DFT results

| formula | system | theory | remark | result |
|---|---|---|---|---|
| wurtzite AlN co-doped with Zn (16.7% of cation sites) and Si (16.7% of cation sites) | (0001) film at -1% biaxial strain, one quasi-random Al32Zn8Si8N48 cell, lowest unconstrained path found for polarization reversal in 48 formula units | HSE06 on r2SCAN+rVV10 geometries | - | theoretical band gap (at the transition state) 3.8 eV |
| B3-type Al0.67Sc0.33N with cation-site occupancies of 4.17% Zn and 4.17% Si | stress-free, one quasi-random Al28Sc16Si2Zn2N48 cell | HSE06 on r2SCAN+rVV10 geometries | this method missed its lab check | theoretical band gap (counting any defect levels) 3.3 eV |
| anatase TiO2 with 1 Sc for Ti and 1 Sb for Ti in 16 formula units | lowest arrangement found, stress-free, space group Pm | HSE06 on r2SCAN+rVV10 geometries | not checked against measurements | theoretical band gap 3.8 eV |
| zinc-blende-phase Al0.75Sc0.25N alloyed with As on 4.17% of the anion sublattice | stress-free, one quasi-random Al36Sc12N46As2 cell | DFT-PBEsol | the same calculation in HSE06 missed its lab check | theoretical band gap (counting any defect levels) 2.0 eV |